Simulation summary

[r2SCAN] Pr22ThOs7Tl4 in P63mc: minimum plasma frequency over all directions = 0.76 eV, largest plasma energy ħω_p along any direction = 1.00 eV, a-axis plasma energy ħω_p = 0.76 eV, b-axis plasma frequency = 0.76 eV, c-axis plasma frequency = 1.00 eV, Fermi velocity v_F = 0.94 10⁵ m/s
[r2SCAN] TaVCo2Si2 in Pmc21: minimum plasma frequency over all directions = 0.97 eV, largest plasma energy ħω_p along any direction = 1.47 eV, a-axis plasma energy ħω_p = 1.47 eV, b-axis plasma frequency = 1.19 eV, c-axis plasma frequency = 0.97 eV, root mean square Fermi velocity = 1.73 10⁵ m/s
[r2SCAN] Mg2Ti3N5 in R-3m: minimum plasma frequency over all directions = 0.48 eV, largest plasma energy ħω_p along any direction = 3.55 eV, a-axis plasma energy ħω_p = 3.55 eV, b-axis plasma frequency = 3.55 eV, c-axis plasma frequency = 0.48 eV, root mean square Fermi velocity = 4.57 10⁵ m/s
[r2SCAN] VO2 in P42nm: minimum plasma frequency over all directions = 2.30 eV, largest plasma energy ħω_p along any direction = 3.18 eV, a-axis plasma energy ħω_p = 3.18 eV, b-axis plasma frequency = 3.18 eV, c-axis plasma frequency = 2.30 eV, root mean square Fermi velocity = 3.20 10⁵ m/s
[r²SCAN+rVV10] LiMg4Pd4GeSb3 in R3m: minimum plasma frequency over all directions = 4.84 eV, largest plasma energy ħω_p along any direction = 4.85 eV, a-axis plasma energy ħω_p = 4.84 eV, b-axis plasma frequency = 4.84 eV, c-axis plasma frequency = 4.85 eV, root mean square Fermi velocity = 7.36 10⁵ m/s
[r2SCAN] Hf4ZrAl3C7 in P63/mmc: minimum plasma frequency over all directions = 0.33 eV, largest plasma energy ħω_p along any direction = 3.73 eV, a-axis plasma energy ħω_p = 3.73 eV, b-axis plasma frequency = 3.73 eV, c-axis plasma frequency = 0.33 eV, root mean square Fermi velocity = 8.33 10⁵ m/s